First-principles data

Crystal, Symmetry, experimental value, Method, Formation energy [eV per atom]
m = 5 monophosphate tungsten bronze (W5O11(PO4)2), P2_1/c, -, r2SCAN+U, -2.28
cubic K9Fe2O7, P2_13, -, r2SCAN+U, -1.51
monoclinic Mo5Al, C2/m, -, r²SCAN, -0.08
orthorhombic Ba2SrThSe7, Imm2, -, r2SCAN+rVV10, -1.89
tetragonal Hf4Fe4Ge7, I4/mmm, -, r²SCAN, -0.43
tetragonal MnRu5Si4, P4/mmm, -, r²SCAN, -0.59
hexagonal NbCoGa, P6_3/mmc, -, r²SCAN, -0.25
Y2Pd3AgSi4, P-4m2, -, r²SCAN, -0.78
Li3GdP2, P-3m1, -, r²SCAN, -1.14
tetragonal Sc5Mg2RuIr2, P4/mbm, -, r²SCAN, -0.55
orthorhombic Ca3MnO4, Cmmm, -, r2SCAN+U, -2.94
monoclinic Na2PbVCl8, P2/m, -, r2SCAN+U+rVV10, -1.50
TlNdMgCl6, P-31c, -, r2SCAN+rVV10, -2.18
Cs2MoI4Cl2, P-1, -, r2SCAN+U+rVV10, -1.22
tetragonal La2Pd3PtZn4, P-4m2, -, r²SCAN, -0.72
tetragonal BaCu6Si2, P4/mmm, -, r²SCAN, -0.13
monoclinic NaNi(SO4)2, C2/m, -, r2SCAN+U, -1.55
Cu6AuGe2, P-62m, -, r²SCAN, 0.08
trigonal Li3LuAs2, P-3m1, -, r²SCAN, -1.11
tetragonal Sr3BiTe4, I4/mmm, -, r2SCAN+rVV10, -1.51
monoclinic Li2CeUS4, P2/m, -, r²SCAN, -1.89
cubic Co3Si, Pm-3m, -, r²SCAN, -0.12
orthorhombic MnAl, Pmma, MnAl (phase not stated): formation enthalpy = -43.4 kJ/mol, r²SCAN, -0.31
monoclinic MnCrO4, P2/c, -, r2SCAN+U, -1.91
cubic Y6Mg23C, Fm-3m, -, r²SCAN, -0.12
LaSn2Bi3, Pmc21, -, r2SCAN+rVV10, -0.36
orthorhombic La3Ir2Pd2Si4, Immm, -, r²SCAN, -1.07
trigonal LaCeCu2Ge2, P-3m1, -, r²SCAN, -0.72
monoclinic Y2Cu2Ga3, C2/m, -, r²SCAN, -0.51
orthorhombic SrAuAl4, Cmcm, -, r²SCAN, -0.36
trigonal Cs2TbDyS4, P-3m1, -, r2SCAN+rVV10, -2.18
BaCa2Zn2Ga2, R-3m, -, r²SCAN, -0.41